Computed values

| crystal | case | theory | remark | result |
|---|---|---|---|---|
| OH-terminated amorphous HfO2 (6.7 OH nm⁻²) | reaction OctSH → C8H17S* + H* (by S-H scission; OctSH = 1-octanethiol), 2.39 nm² supercell, gas pressure 10 Pa | transition-state theory on r²SCAN+rVV10 | this method missed its lab check on sticking probabilities; one patch of a glass that a learned potential made; the product can fall back, so it assumes a further step that takes 1 s; the product is barely a minimum; with estimated vibrations | log10 of the net rate per site in s⁻¹ at 150 °C, for this reaction in the absence of competing ones -4.6; log10 of the net rate per site in s⁻¹ at 250 °C, for this reaction in the absence of competing ones -5.4; log10 of the net rate per site in s⁻¹ at 350 °C, for this reaction in the absence of competing ones -7.1; log10 of the net rate per site in s⁻¹ at 450 °C, for this reaction in the absence of competing ones -8.4 |
| amorphous SiO2 with 4.1 OH per nm² | HfCl4 adsorbed on a full inhibitor layer of phenylphosphonic acid (bound by PhPO3H2 + OH* → PC6H6O3* + H2O; 3.4 per nm²), 1.45 nm² cell | r²SCAN+rVV10 | not checked against measurements; includes a rearrangement of the surface; one patch of a glass that a learned potential made; the slab has a lower form | molecular adsorption energy (negative if bound) -1.53 eV |
| pristine (100) surface of TiN | reaction Mo(CO)6 → Mo(CO)5* + CO* at a full inhibitor layer of methanesulfonic acid (bound by MeSO3H → CH3SO3* + ½ H2; 5.6 per nm²), less one molecule per cell,, cell footprint 1.78 nm² | optB88-vdW//r²SCAN+rVV10 | not checked against measurements; a surface atom is drawn up, over an unknown barrier; from a constrained structure, not a true saddle; its electronic state is in doubt | ETS − E(separated reactants) 3.35 eV; activation barrier relative to the adsorbed state 4.34 eV; ΔETS, inhibited minus uninhibited surface, each at its best site 4.16 eV |